First-principles data

Ga₂CaGe₂ [#164] was studied in DFT (r2SCAN), where its states at the Fermi level per eV per atom of its element (Ca 3d) equals 0.093, its states at the Fermi level per eV per atom of its element (Ga 4s) equals 0.068, its states at the Fermi level per eV per atom of its element (Ga 4p) equals 0.062, its states at the Fermi level per eV per atom of its element (Ge 4s) equals 0.019 and its states at the Fermi level per eV per atom of its element (Ge 4p) equals 0.15.
Y₆Si₂AsTe₃ [#12] was studied in r2SCAN+rVV10, where its states at the Fermi level per eV per atom of its element (Y 4d) equals 0.32, its states at the Fermi level per eV per atom of its element (Si 3p) equals 0.077, its states at the Fermi level per eV per atom of its element (As 4s) equals 0.001, its states at the Fermi level per eV per atom of its element (As 4p) equals 0.042, its states at the Fermi level per eV per atom of its element (Te 5s) equals 0.001 and its states at the Fermi level per eV per atom of its element (Te 5p) equals 0.048.